Task: estimate the GGA-PBEsol result for GeBiSbTe₄ in C2/m, No. 12 (-1.6% (001) biaxial strain).
Answer: energy relative to the unstrained cell 3.741 meV/atom and mean in-plane stress, positive in tension -1.015 GPa

Task: estimate the GGA-PBEsol result for YInAlN3 in P21 (+2.4% shear strain between [100] and [010]).
Answer: energy relative to the unstrained cell 1.712 meV/atom and shear stress 1.616 GPa

Q: What does rigid-ion Morse (force field) give for Mg₅ZnO₆ in C2/m, No. 12 (-1% (001) biaxial strain)?
A: The energy relative to the unstrained cell is 2.092 meV/atom and the mean in-plane stress, positive in tension is -3.606 GPa.

Task: estimate the GGA-PBEsol result for Fe₂Co₃Ni₃ in Pmmm, No. 47 (+4.5% (001) biaxial strain) (remark: doubtful).
Answer: energy relative to the unstrained cell 24.63 meV/atom

Task: estimate the MACE-MPA-0 (machine-learned potential) result for Fe₂PtNi₉ in P4/mmm, No. 123 (+3% (100) biaxial strain).
Answer: energy relative to the unstrained cell 14.92 meV/atom and mean in-plane stress, positive in tension 6.400 GPa

Task: estimate the GFN1-xTB (tight binding) result for RuCo₂NiSi₈ in Pmmm, No. 47 (+1.5% (001) biaxial strain).
Answer: energy relative to the unstrained cell 4.298 meV/atom and mean in-plane stress, positive in tension 3.057 GPa

Task: estimate the GGA-PBEsol result for InAl₇N₈ in Cm, No. 8 (uniaxial strain ∥ [100]: -0.8%).
Answer: energy relative to the unstrained cell 0.656 meV/atom and uniaxial stress, positive in tension -2.271 GPa

Q: What does GGA-PBE give for ZrTi₃O₈ in C222, No. 21 (uniaxial strain ∥ [001]: -1.6%)?
A: The energy relative to the unstrained cell is 1.507 meV/atom and the uniaxial stress, positive in tension is -2.322 GPa.

Task: estimate the MACE-MPA-0 (machine-learned potential) result for PtPdNi₂Ge₄ in Pm, No. 6 (-1.2% (001) biaxial strain).
Answer: energy relative to the unstrained cell 2.395 meV/atom and mean in-plane stress, positive in tension -2.140 GPa

Task: estimate the GGA-PBE result for a 2D form of WMoS₄ (isotropic in-plane strain of +0.5%).
Answer: energy relative to the unstrained cell 0.641 meV/atom and mean in-plane stress, positive in tension 0.834 N/m

Task: estimate the PET-MAD-S 1.6+D3(BJ) (machine-learned potential) result for Bi₄S₃Te₃ in R3m, No. 160 (uniaxial strain ∥ [11̄00]: +2%).
Answer: energy relative to the unstrained cell 2.044 meV/atom and uniaxial stress, positive in tension 1.094 GPa

Task: estimate the rigid-ion Morse (force field) result for Zr2GeSiO8 in P3 (-1.5% uniaxial strain along [11-20]).
Answer: energy relative to the unstrained cell 0.787 meV/atom and uniaxial stress, positive in tension -0.639 GPa

Task: estimate the PET-OMAD-S (machine-learned potential) result for C15 LuNi₂ (uniaxial strain ∥ [001]: +0.8%).
Answer: energy relative to the unstrained cell 0.330 meV/atom and uniaxial stress, positive in tension 0.935 GPa

Q: What does rSCAN give for a sheet of C (-1.5% biaxial strain in its plane)?
A: The energy relative to the unstrained cell is 18.30 meV/atom and the mean in-plane stress, positive in tension is -7.074 N/m.

Q: What does PET-MAD-S 1.6 (machine-learned potential) give for TiN (-1.5% (001) biaxial strain)?
A: The energy relative to the unstrained cell is 8.668 meV/atom and the mean in-plane stress, positive in tension is -10.04 GPa.

Q: What does MACE-MPA-0 (machine-learned potential) give for tetragonal perovskite SrRuO₃ in I4/mcm, No. 140 (-0.8% (100) biaxial strain)?
A: The energy relative to the unstrained cell is 1.140 meV/atom and the mean in-plane stress, positive in tension is -1.829 GPa.

Q: What does GGA-PBEsol give for GaAl₂N₃ in P3m1, No. 156 (-0.75% (101̄0) biaxial strain)?
A: The energy relative to the unstrained cell is 1.585 meV/atom and the mean in-plane stress, positive in tension is -3.102 GPa.

Q: What does optB88-vdW give for ZrMoP in P6̄2m, No. 189 (-0.8% (0001) biaxial strain) (remark: doubtful: it includes the strain energy of another functional's geometry)?
A: The energy relative to the unstrained cell is 12.42 meV/atom.

Q: What does PET-OMAD-S (machine-learned potential) give for willemite-II Si₃N₄ ((001) biaxial strain, ε∥ = +2%, ε⊥ = 0)?
A: The energy relative to the unstrained cell is 13.10 meV/atom and the mean in-plane stress, positive in tension is 10.54 GPa.

Q: What does GGA-PBEsol give for CoNiCu in I4mm, No. 107 ((100) biaxial strain, ε∥ = +2%, ε⊥ = 0) (remark: doubtful)?
A: The energy relative to the unstrained cell is 11.98 meV/atom.

Q: What does CHGNet 0.3.0 (machine-learned potential) give for RuW₇ in Im3̄m, No. 229 (uniaxial strain ∥ [111]: -1.6%)?
A: The energy relative to the unstrained cell is 3.263 meV/atom and the uniaxial stress, positive in tension is -4.179 GPa.

Q: What does PET-MAD-S 1.6+D3(BJ) (machine-learned potential) give for Sb₂Se₂Te in R3m, No. 160 (+2% (0001) biaxial strain)?
A: The energy relative to the unstrained cell is 5.076 meV/atom and the mean in-plane stress, positive in tension is 1.399 GPa.

Task: estimate the LDA result for InTe in I4/mcm, No. 140 (+2% (001) biaxial strain).
Answer: energy relative to the unstrained cell 3.487 meV/atom and mean in-plane stress, positive in tension 0.925 GPa

Q: What does r²SCAN give for InBSb₂ in P4̄m2, No. 115 (uniaxial strain ∥ [001]: +3%)?
A: The energy relative to the unstrained cell is 6.384 meV/atom and the uniaxial stress, positive in tension is 2.623 GPa.